PbSiCl6 (P312, #149), strained +2.25% in shear between [11-20] and [0001] by r²SCAN (remark: doubtful) -> hole effective mass mh* harmonically averaged over directions 2.761 m₀